Computed values

compound  symmetry  system  method  remark  result
GaN, layered hexagonal, buckling suppressed by constraint, Sc dopant on 16.7% of cation sites  -  +1% biaxial strain relative to the wurtzite phase's (0001) plane, one Ga₄₀Sc₈N₄₈ SQS cell  DFT (PBEsol)  not checked against measurements  ΔE vs. wurtzite film 373.2 meV per formula unit
regular Si-N bond near the interface of nitrided SiO2 on the polar faces of 4H-SiC  -  0.3 Å into the amorphous SiO2 from interface 1, the Si face, (0001), of 4H-SiC against nitrided SiO2, total charge 0, reaction: Si-N + H2 → Si-H + H-N  HISS  one path at one site in one model; not checked against measurements  EIS relative to neutral site + H₂(g) 0.52 eV; formation energy of the final state from the neutral site and gas-phase H₂ 1.18 eV
the gas-phase ligand exchange MoF6 + AlH(CH3)2 → MoHF5 + Al(CH3)2F  -  -  ωB97X-D3(BJ)  -  ΔSTS (298 K, 1 bar, singlet, step 2 of 2, vs. separated reactants) -169.8 J/(mol K); zero-point vibrational energy (ZPVE) of the transition state relative to the separated reactants for singlet step 2 of 2 12.9 kJ mol⁻¹
SiF₃N(CH₃)₂(ads) → SiF₂N(CH₃)₂(ads) + F(ads) on Si-terminated tetragonal MoSi₂(112)  -  -  harmonic transition-state theory on RPBE//rev-vdW-DF2  -  log10 kb (s⁻¹ per site, unit coverages) at 300 °C -2.7; log10 of the probability of reaction per surface impingement from the gas at 300 °C -15.2
twin boundary on the (314̄3) plane of hcp Ru  -  -  r2SCAN + Landauer transport  this method missed its lab check  RA product 0.598 fΩ m²; mean electron reflectance 49.0 %; Landauer conductance divided by cross-sectional area 0.8194 ×10¹⁵ S/m²
CH2C adsorbed on Al-terminated γ-TiAl(110)  -  -  rev-vdW-DF2  -  shortest C-Al distance (adsorbate C, surface Al) 2.08 Å; shortest C-Ti distance (adsorbate C, surface Ti) 2.11 Å; d(C–C) in the adsorbate 1.47 Å; r(C–H) within the adsorbate 1.10 Å
layer of O adatoms on the Si-terminated (101̄2) surface of NbSi₂  -  slab area 1.53 × 10⁻¹⁴ cm² per cell  rev-vdW-DF2  not checked against measurements  average formation energy per adsorbate with respect to O₂ gas, 0.7 adsorbates/nm² -3.88 eV
bare W(110) slab  -  Cl atom (bonded to Mo) of intact adsorbed MoO2Cl2, θ = 0.88 nm⁻²  r2SCAN+rVV10  partly dissociated, with a bond stretched by over 18%; at best metastable, as a reacted form is lower  Cl-Mo bond distance 2.30 Å; Δz above the uppermost heavy atom of the adsorbate-free surface 3.5 Å
amorphous Al₂O₃ with 7.2 OH groups/nm²  -  Hf atom (bonded to 4 F, and to 3 O of the surface) of intact adsorbed HfF4, θ = 0.90 nm⁻²  r2SCAN on r2SCAN+rVV10 geometries  one small patch, and a learned potential made the glass; the surface is metastable, as it has a lower form; a bond of the surface opens  Q_Bader of Hf (ground state) 2.75 e; Bader charge of Hf with the core hole (hole charge included) 2.97 e; adsorbate's uptake of Bader electrons in response to core ionisation (overstates the charge transfer) 0.32
polar orthorhombic (Pca21) HfO2 with Si on 6.25% of the cation sites and uncompensated vacancies on 1.56% of the O sites  -  stress-free, one quasi-random Hf30Si2O63 cell, single domain, axis 1 the long one and 3 along the polarization as counted from fluorite  DFT-LDA  not checked against measurements  piezoelectric charge coefficient (d33) -3.2 pm/V; piezoelectric charge coefficient (d31) -2.5 pm/V; piezoelectric charge coefficient (d32) -0.9 pm/V; piezoelectric charge coefficient (d15) -3.7 pm/V; piezoelectric charge coefficient (d24) 10.0 pm/V; thin-film piezoelectric coefficient d33,f along c, substrate-clamped -4.39 pm/V
O–Ti pair (neutral atoms, isolated)  -  b = 0 trajectory on the lowest electronic state found, as a function of relative translational energy  scalar-relativistic ωB97M-V  not checked against measurements  turning-point distance for a collision energy of 1 eV 1.203 Å; turning-point distance for a collision energy of 3 eV 1.166 Å; turning-point distance for a collision energy of 10 eV 1.072 Å; turning-point distance for a collision energy of 30 eV 0.924 Å; turning-point distance for a collision energy of 100 eV 0.732 Å; turning-point distance for a collision energy of 300 eV 0.557 Å
monoclinic HfO₂  P2₁/c  carbon in an interstitial position (Cᵢ), most stable configuration on the diffusion path  hybrid DFT (HSE06)  a rival form or path lies close; not checked against measurements  lowest principal value of the elastic dipole tensor for q = -2, EF = E_VBM (positive = expansive) 6.4 eV; second-largest principal value of the elastic dipole tensor Pij at q = -2 with the Fermi level at the valence band edge (positive sign for expansion) 11.1 eV; highest principal component of the elastic dipole tensor, P_max (charge state -2, Fermi level at the valence band maximum, positive for expansion of the host) 19.6 eV
CHNH₂ on the mixed aluminum/iridium-terminated IrAl (110) surface  -  -  RPBE//rev-vdW-DF2  the same calculation in rev-vdW-DF2 missed its lab check  formation energy taking CH₄(g), NH₃(g) and H₂(g) as reference states 1.31 eV
3C-SiC  F4̄3m  complex formed by a substitutional oxygen impurity at the carbon site and a missing silicon atom (O(C)–v(Si)), 3C polytype, charge +1, spin 3/2, about C3v symmetry, nucleus: Si with 4 C at 1.84 to 1.89 Å, 1.84 Å from the atom with the most spin, mean of 6 alike  PBEsol on HSE06 geometries  a state with opposed spins is lower; not HSE06's ground state  ∫(ρ↑ − ρ↓) dV over the atom's Voronoi cell 0.016 electrons
Ta₃B₂  P4/mbm  Fuchs–Sondheimer p = 0, no grain-boundary scattering, averaged over orientations  r2SCAN + SOC + a Boltzmann size-effect model  not checked against measurements; its bulk resistivity comes from a calculation that missed its lab check  electrical resistivity as a 5 nm thin film at 295 K 25.6 uOhm cm; electrical resistivity as a 10 nm thin film at 295 K 18.3 uOhm cm; electrical resistivity as a 20 nm thin film at 295 K 14.2 uOhm cm; electrical resistivity as a 50 nm thin film at 295 K 11.7 uOhm cm
amorphous Ta₂O₅ with 4.7 OH/nm²  -  Mo(CO)6 adsorbed, 1.27 nm² of surface per supercell  rev-vdW-DF2//r2SCAN+rVV10  not checked against measurements; one patch of a glass that a learned potential made; the slab has a lower form  E_ads of the molecule (negative = bound) -0.61 eV
aqueous [Cd(C2H4O7P2)(H2O)4]²⁻  -  octahedral, singlet, ligand bound by 2 phosphoryl O, protonated at alcohol O; ligand, in any protonation state: 1-hydroxyethane-1,1-diphosphonate  B3LYP-D4/C-PCM with 12 explicit outer waters  -  mean Cd–O_phosphoryl distance 2.295 Å; mean Cd–O(aqua) distance 2.367 Å; no. of H-bonds donated to outer H₂O 3; number of hydrogen bonds accepted from outer-sphere water molecules 13
hydroxylated low-cristobalite SiO₂(101) with 4.9 non-geminal silanols per nm²  -  etch step (*CH2)2(*O)SiF + HF(g) + HF(g) → (*CH2)(*O)SiF2 + *CH3 + HF(g) (HF breaking the Si-C back bond, with a second HF as the proton's relay; CH2 in place of two of the site's O neighbours), periodic surface cell, 1.63 nm² in area  transition-state theory on RPBE//r2SCAN+rVV10  r2SCAN+rVV10 missed its lab check on barriers  lg(k/s⁻¹) at 25 °C, reactant already adsorbed -30.2; lg(k/s⁻¹) at 250 °C, reactant already adsorbed -12.0; lg(k/s⁻¹) at 600 °C, reactant already adsorbed -2.3
AgMgSb  F4̄3m  r2SCAN-relaxed structure  r2SCAN + SOC  without dispersion, so weakly bound layers or chains may lie too far apart  specific Sharvin conductance, (001) plane 0.120 ×10¹⁵ S/m²; specific Sharvin conductance, (110) plane 0.128 ×10¹⁵ S/m²; specific Sharvin conductance, (111) plane 0.131 ×10¹⁵ S/m²
the aqueous cleavage of the Si-Si bond of Si(GeH3)2(OH)-SiH3 (a cluster model of SiGe) by water  -  3 further explicit waters, in pure water, direct path with no adduct  ωB97M-V/SMD//B3LYP-D4  this method missed its lab check; the change with temperature is unreliable  Gibbs free energy barrier at 80 °C (largest rise from the reactants or any preceding minimum) 113.4 kJ mol⁻¹; per-bond log10 TST rate (rate in s⁻¹) in water alone at T = 80 °C -3.9; Gibbs free energy barrier at 160 °C (largest rise from the reactants or any preceding minimum) 126.3 kJ mol⁻¹; per-bond log10 TST rate (rate in s⁻¹) in water alone at T = 160 °C -2.3
nitrogen vacancy (V_N) in the vicinity of the Si₂N₂O/Si(001) interface  -  1.4 Å into the amorphous Si2N2O from interface 1, total charge +1, reaction: among the atoms of the N vacancy + H2, a step that breaks N-Si, Si-Si and H-H and forms Si-H and Si-H  HISS  one path at one site in one model; a more direct path may be much lower; not checked against measurements  forward activation energy 1.18 eV; ETS − EFS 1.40 eV
wurtzite AlN  P6₃mc  substitutional gold impurity at the aluminum site (Au(Al)), lowest formation energy configuration for each q  hybrid DFT (HSE06)  not checked against measurements  charge-state transition level (−/2−) referenced to the VBM 2.75 eV; pressure coefficient of the (-1/-2) charge transition level with respect to the valence band edge 9 meV/GPa; pressure coefficient of the energy separation from the (-1/-2) level up to the CBM 34 meV/GPa
gas-phase dissociative electron attachment e⁻ + Htfac → CH3C(O)CHCCF3⁻ + OH  -  parent molecule: trifluoroacetylacetone (enol)  PBE0-D3(BJ)//ωB97X-D3(BJ)  not checked against measurements  thermochemical threshold at 0 K 2.64 eV
SiClI₂_ad → SiI₂_ad + Cl_ad on IrSi (011) (Si-terminated, axes b < a < c)  -  -  r2SCAN+rVV10//rev-vdW-DF2  not checked against measurements  reaction energy for separately adsorbed reactants and products -0.81 eV